## monolayer BiBrTe stacked on monolayer TiNBr
HSE06 with a spin-orbit shift results
computed bandgap of TiNBr: 1.597 eV
computed bandgap of BiBrTe: 1.226 eV

## CdC2H3PO3·H2O [Pmn21], p-type carriers
HSE06 + SOC results
thermopower S with 1e+18 carriers/cm³ at 300 K: 633 μV/K
thermopower S with 1e+19 carriers/cm³ at 300 K: 434 μV/K
thermopower S with 1e+20 carriers/cm³ at 300 K: 239 μV/K
thermopower S with 1e+21 carriers/cm³ at 300 K: 64 μV/K

## MnCrV2 [Fm-3m]
r2SCAN meta-GGA results
shear modulus μ: 60.1 GPa
tensile modulus: 154 GPa
Poisson ratio: 0.28
Ranganathan–Ostoja-Starzewski anisotropy index: 1.3

## Pt2ZrScLa2 [Ibam]
r2SCAN meta-GGA results
principal EFG component V_zz at the Pt site: 14.2 ×10²¹ V/m²
asymmetry parameter η of the Pt EFG tensor: 0.10

## Co6Mn5Sb [Immm]
r²SCAN + SOC results
μ_orb of Sb (spins ∥ b): 0.005 μ_B
Sb orbital moment for magnetization along the c axis: 0.004 μ_B

## Ir5CoSc2B2 [P4/mbm]
r2SCAN meta-GGA results
asymmetry parameter η of the Sc EFG tensor: 0.18
principal EFG component V_zz at the Co site: -9.33 ×10²¹ V/m²

## Zn4PtMn [Cmmm]
r²SCAN + SOC results
Mn orbital moment for magnetization along the c axis: 0.015 μ_B
Mn orbital moment for magnetization along [1 0.46 0]: 0.018 μ_B

## Sn4AuPt3Ba2 [P-4m2], Au-197 Moessbauer spectrometry
r2SCAN meta-GGA results
gold quadrupole splitting Δ: 0.59 mm/s
principal EFG component V_zz at the Au site: 5.60 ×10²¹ V/m²
asymmetry parameter η of the Au EFG tensor: 0.00

## Sn2Ge4Te7 [R-3m]
r²SCAN+rVV10 results
elastic constant C44: 14.5 GPa

## Ba3CaBi2O9 [P-3m1], holes
HSE06 + SOC results
thermopower S with 1e+18 carriers/cm³ at 900 K: 846 μV/K
thermopower S with 1e+19 carriers/cm³ at 900 K: 668 μV/K
thermopower S with 1e+20 carriers/cm³ at 900 K: 470 μV/K
thermopower S with 1e+21 carriers/cm³ at 900 K: 273 μV/K

## Ir6Bi4O19 [I23]
r2SCAN meta-GGA results
principal EFG component V_zz at the Bi site: 4.78 ×10²¹ V/m²
asymmetry parameter η of the Bi EFG tensor: 0.38
magnitude of e²qQ/h at the Bi site: 48.8 MHz
maximum bismuth nuclear quadrupole resonance (NQR) frequency: 8.04 MHz
principal EFG component V_zz at the Ir site: 23.9 ×10²¹ V/m²
asymmetry parameter η of the Ir EFG tensor: 0.38

## Ru2Sm5 [C2/c]
r2SCAN meta-GGA results
E_hull: 0.0 meV atom⁻¹

## GaAu2MgSr [I-4m2]
r2SCAN meta-GGA results
principal EFG component V_zz at the Au site: 18.7 ×10²¹ V/m²
asymmetry parameter η of the Au EFG tensor: 0.61
magnitude of e²qQ/h at the Au site: 248 MHz
maximum gold nuclear quadrupole resonance (NQR) frequency: 131 MHz

## SnSr2S4 [Ama2]
r²SCAN+rVV10 results
S a-axis RMS displacement at 298 K: 0.114 angstrom
rms displacement u_rms of S along [010] at T = 298 K: 0.120 angstrom
S c-axis RMS displacement at 298 K: 0.114 angstrom

## SrBi2IrO6 [P21/c]
r2SCAN meta-GGA results
absolute value of the spin moment μ_S at the Ir site (SOC included): 0.35 μ_B

## Zn6FeMn [P4/mmm]
r²SCAN + SOC results
magnetic anisotropy ΔE: -0.18 meV per magnetic atom

## BaV8O21 [P-1], Si on V's site, site 2i at 0.46 0.18 0.08, in the growth that favours it most
r²SCAN with HSE06 band edges results
remark: further charges may be stable
formation energy in the +2 charge state with the Fermi level at the valence band maximum: -0.17 eV
formation energy in the 0 charge state with the Fermi level at the valence band maximum: 2.61 eV
formation energy in the -1 charge state with the Fermi level at the valence band maximum: 4.16 eV

## LaAuSb2 [P4/nmm]
LAK results
C11: 104 GPa
C12: 39.2 GPa
C13: 43.3 GPa
C33: 79.1 GPa

## AlIrY2 [P21/m], Ir-193 Moessbauer spectrometry
r2SCAN meta-GGA results
iridium quadrupole splitting Δ: -5.38 mm/s
principal EFG component V_zz at the Ir site: -34.0 ×10²¹ V/m²
asymmetry parameter η of the Ir EFG tensor: 0.40

## CaAl2O4 [P21]
r2SCAN meta-GGA results
refractive index for light polarized at θ = 22° from z and φ = 180° from x: 1.663
refractive index for light polarized at θ = 68° from z and φ = 0° from x: 1.677

## Cu3AsO4 [I-42m]
GW (G₀W₀@HSE06) results
computed min. direct gap: 1.25 eV

## Ga5Co2Hf [I4/mmm]
r²SCAN + SOC results
Co orbital moment for magnetization along the c axis: 0.016 μ_B
local orbital moment on Co for spin quantisation along the a axis: 0.013 μ_B

## Cu4IrLa [Cmmm]
r2SCAN meta-GGA results
principal EFG component V_zz at the Ir site: -29.0 ×10²¹ V/m²
asymmetry parameter η of the Ir EFG tensor: 0.85

## PtGeSe3 [C2/m]
HSE06 + SOC results
thermoelectric power of the undoped crystal along its lowest-resistivity direction at 600 K: -314 μV/K
Seebeck coefficient α without doping (second most conductive axis, T = 600 K): -801 μV/K
undoped Seebeck coefficient along the third-best conducting direction at 600 K: -240 μV/K